Within optB88-vdW//rev-vdW-DF2, the reaction CH2C(CH2)N* → CH2C(CH)N* + H* on Ni/Si-terminated NiSi(010) (axes b < a < c) (remark: not checked against measurements) is found to have a reaction energy at infinite separation of the adsorbed species of 0.56 eV.